rhombohedral HfO₂ (111) slab model (space group R3, No. 146, 4 cation layers, no substrate), planes indexed in a 5.1 Å × 5.1 Å × 5.1 Å cell, no surface passivation, +/− faces refer to the polarization as cleaved / one-shot HSE06 on r2SCAN+rVV10 orbitals and geometries (remark: not checked against measurements; the film left that phase as it relaxed, and what it became depends on the search; the k-mesh can miss a band edge) / ionisation energy E_I on the P+ side 6.23 eV / ionization potential of the negatively polarized surface 8.03 eV / electron affinity E_vac − E_C on the side with positive bound polarization charge 1.71 eV / E_vac − E_CBM at the negative polar face 3.51 eV / calculated band gap (counting any surface states) 4.5 eV
a free-standing (111) film of 5 cation layers cut from monoclinic (P21/c) ZrO2, with 3 HCl taken up on each face per 49 Å² cell / one-shot HSE06 on r2SCAN+rVV10 orbitals and geometries (remark: not checked against measurements; sensitive to the arrangement of H; the k-mesh can miss a band edge) / ionisation potential averaged over the two faces 8.43 eV / electron affinity referenced to the mean vacuum level of the two surfaces 3.55 eV / calculated band gap (counting any surface states) 4.9 eV